Computed values

Task: estimate the PET-OMat-S (machine-learned potential) result for Ge2Ir3SiTi3 in #189 (remark: without LO-TO splitting).
Answer: ω_max(Γ) 423 1/cm

Task: estimate the rVV10 result for Mn2Fe3Al4 in P-3m1 (at 12 GPa).
Answer: DOS within ~0.2 eV of E_F 0.816 states/eV per atom, spin polarization P close to the Fermi level -25.69 % and largest on-site spin moment 1.636 μB